Computed values

| crystal | symmetry | theory | ΔH_f [eV per atom] |
|---|---|---|---|
| BaSrS2 | P4/mmm | r2SCANh | -2.45 |
| CsCdSb | P4/nmm, tetragonal | r2SCAN | -0.53 |
| aluminium oxybromide (AlOBr) | Pca2_1, orthorhombic | r2SCAN+D4 | -2.40 |
| CrCo4Al3 | Im-3m | PBE | -0.39 |